We ran hybrid DFT (HSE06) on CoPtNi3 in R3m, no. 160 and found that its DOS near EF (about ±0.2 eV) is 0.327 states/eV per atom, its spin polarisation in the vicinity of the Fermi level is -34.32 % and its max. atomic spin moment ms is 2.012 Bohr magnetons.
When C substituting for N in Ga4NP2As in Cm (1 in 4) is calculated with DFT (r2SCAN), the energy of substitution is 1.78 eV.